Calculated properties

[r2SCAN+U] La327 (La3Ni2O7) [P21/m, monoclinic]: energetic preference for ferromagnetism over the lowest-lying alternative ordering = -11 meV per magnetic atom
[r2SCAN+U] Mn2FeO3 [I-4m2, tetragonal]: energetic preference for ferromagnetism over the lowest-lying alternative ordering = -172 meV per magnetic atom
[r2SCAN+U] Nd3Ni2TaO9 [P21/c, monoclinic] (remark: 4f moments left out): energetic preference for ferromagnetism over the lowest-lying alternative ordering = -59 meV per magnetic atom
[r²SCAN] CrMnSi4 [C222, orthorhombic] (remark: the magnetic order is undecided): energetic preference for ferromagnetism over the lowest-lying alternative ordering = 0.0 meV per magnetic atom